Computed values

We ran r2SCAN+rVV10 on one CO2 molecule in a-SiOCN containing 11 at.% H (Si<sub>40</sub>O<sub>40</sub>N<sub>18</sub>C<sub>10</sub>H<sub>14</sub> cell) (most stable site in a single supercell, center 3.1 Å from the nearest unperturbed host atom, shortest guest–host distance d(O–H) = 2.70 Å, static) (remark: the glass is a bond-switching model; for the intact gas, which may also react with the glass) and found that its Bader charge of the molecule is -0.02 e, its longest bond length in the molecule is 1.170 Å, its largest displacement of an atom of the glass is 0.05 Å and its strain energy of the glass is 0.01 eV.
When one triplet O2 molecule in a-SiBCN containing 8 at.% H (Si<sub>28</sub>B<sub>24</sub>N<sub>54</sub>C<sub>8</sub>H<sub>10</sub> cell) (most stable site in a single supercell, center 2.82 Å from the nearest unperturbed host atom, shortest guest–host distance d(O–H) = 2.57 Å, static) is calculated with r2SCAN+rVV10 (remark: the glass is a bond-switching model; the search can miss sites where the gas takes an electron or reacts), the Bader charge of the molecule is -0.03 e, the share of the free molecule's spin that stays on it is 0.99, the bond length in the molecule is 1.226 Å, the largest displacement of an atom of the glass is 0.02 Å and the strain energy of the glass is 0.00 eV.
We ran r2SCAN+rVV10 on one H2 molecule in non-crystalline Si<sub>3</sub>N<sub>4</sub> (single-cell bottleneck, center-to-nearest-atom distance 1.76 Å in the pristine glass, closest approach 1.89 Å between H and N, evaluated at the transition state) (remark: a learned potential made the glass; for the intact gas, which may also react with the glass; the gas reacts beyond the saddle) and found that its Bader charge of the molecule is -0.09 e, its bond length in the molecule is 0.745 Å, its largest displacement of an atom of the glass is 0.30 Å and its strain energy of the glass is 0.44 eV.
When one H2O molecule in amorphous SiO<sub>2</sub> with one OH group per six Si atoms (Si<sub>36</sub>O<sub>75</sub>H<sub>6</sub> model) (single-cell bottleneck, center-to-nearest-atom distance 2.34 Å in the pristine glass, closest approach 2.34 Å between H and O, evaluated at the transition state) is calculated with r2SCAN+rVV10 (remark: the glass is a bond-switching model; a lower path may be missing), the Bader charge of the molecule is 0.00 e, the longest bond length in the molecule is 0.966 Å, the largest displacement of an atom of the glass is 0.93 Å and the strain energy of the glass is 0.14 eV.
When one HCl molecule in OSG (SiCOH) with one methyl group per Si atom (modeled as Si<sub>22</sub>C<sub>22</sub>O<sub>33</sub>H<sub>66</sub>) (single-cell bottleneck, center-to-nearest-atom distance 1.44 Å in the pristine glass, closest approach 1.96 Å between H and O, evaluated at the transition state) is calculated with r2SCAN+rVV10 (remark: the glass is a bond-switching model; a lower path may be missing; the top is approximate, as no saddle converged), the Bader charge of the molecule is -0.01 e, the bond length in the molecule is 1.301 Å, the largest displacement of an atom of the glass is 1.32 Å and the strain energy of the glass is 0.37 eV.
We ran r2SCAN+rVV10 on one NH3 molecule in densified amorphous SiO2 (at one cell's bottleneck, in a ring of 6 Si and 6 O atoms, centred 2.05 Å from the nearest atom of the undisturbed glass, closest contact H to O 1.70 Å, at the transition state) (remark: the glass is a bond-switching model; a lower path may be missing) and found that its Bader charge of the molecule is -0.01 e, its longest bond length in the molecule is 1.022 Å, its largest displacement of an atom of the glass is 0.39 Å and its strain energy of the glass is 2.02 eV.
We ran r2SCAN+rVV10 on one Cl2 molecule in phosphorus-doped oxide (PSG) with 1 P per 8 Si (Si<sub>32</sub>P<sub>4</sub>O<sub>74</sub> cell) (most stable site in a single supercell, center 2.89 Å from the nearest unperturbed host atom, shortest guest–host distance d(Cl–O) = 3.06 Å, static) (remark: the glass is a bond-switching model) and found that its Bader charge of the molecule is 0.01 e, its bond length in the molecule is 1.976 Å, its largest displacement of an atom of the glass is 0.16 Å and its strain energy of the glass is 0.05 eV.
We ran r2SCAN+rVV10 on one CH4 molecule in methylated silica glass (SiCOH) with three Si atoms for every two methyl groups (simulation cell Si<sub>27</sub>C<sub>18</sub>O<sub>45</sub>H<sub>54</sub>) (in one cell's bottleneck (nearest atom of the empty glass 1.77 Å from its center), at the TS, where the tightest contact is H···H at 2.15 Å) (remark: the glass is a bond-switching model; the gas only turns or shifts at the saddle; one of the path's saddles is unconfirmed, so the barrier may be too low; a lower path may be missing; the top is approximate, as no saddle converged) and found that its Bader charge of the molecule is 0.00 e, its longest bond length in the molecule is 1.092 Å, its largest displacement of an atom of the glass is 1.39 Å and its strain energy of the glass is 0.21 eV.
We ran r2SCAN+rVV10 on one NH3 molecule in amorphous carbon hydrogenated to 36 at.% H (model composition C<sub>96</sub>H<sub>54</sub>) (most stable site in a single supercell, center 2.12 Å from the nearest unperturbed host atom, shortest guest–host distance d(H–C) = 2.11 Å, static) (remark: the glass is a bond-switching model; for the intact gas, which may also react with the glass) and found that its Bader charge of the molecule is -0.02 e, its longest bond length in the molecule is 1.023 Å, its largest displacement of an atom of the glass is 0.22 Å and its strain energy of the glass is 0.08 eV.
We ran r2SCAN+rVV10 on one NO molecule in F-doped silicon oxide (SiOF) with 7 at.% F (amorphous Si<sub>36</sub>F<sub>8</sub>O<sub>68</sub> model) (most stable site in a single supercell, center 2.82 Å from the nearest unperturbed host atom, shortest guest–host distance d(O–F) = 2.89 Å, static) (remark: the glass is a bond-switching model; the search can miss sites where the gas takes an electron or reacts) and found that its Bader charge of the molecule is 0.01 e, its share of the free molecule's spin that stays on it is 0.97, its bond length in the molecule is 1.164 Å, its largest displacement of an atom of the glass is 0.10 Å and its strain energy of the glass is 0.00 eV.
When one CO molecule in methyl-terminated OSG (SiCOH) with Me/Si ≈ 0.33 (Si<sub>30</sub>C<sub>10</sub>O<sub>55</sub>H<sub>30</sub> cell) (single-cell bottleneck, center-to-nearest-atom distance 1.69 Å in the pristine glass, closest approach 2.41 Å between O and H, evaluated at the transition state) is calculated with r2SCAN+rVV10 (remark: the glass is a bond-switching model), the Bader charge of the molecule is -0.02 e, the bond length in the molecule is 1.137 Å, the largest displacement of an atom of the glass is 1.83 Å and the strain energy of the glass is 0.40 eV.
We ran r2SCAN+rVV10 on one Cl2 molecule in non-crystalline Si<sub>4</sub>O<sub>5</sub>N<sub>2</sub> (at the transition state in one cell's bottleneck window, ringed by 8 silicon, 4 nitrogen and 4 oxygen atoms, centered 1.91 Å from the nearest atom of the unperturbed matrix, closest approach 2.50 Å between chlorine and oxygen) (remark: a learned potential made the glass; for the intact gas, which may also react with the glass) and found that its Bader charge of the molecule is 0.00 e, its bond length in the molecule is 1.971 Å, its largest displacement of an atom of the glass is 0.69 Å and its strain energy of the glass is 2.11 eV.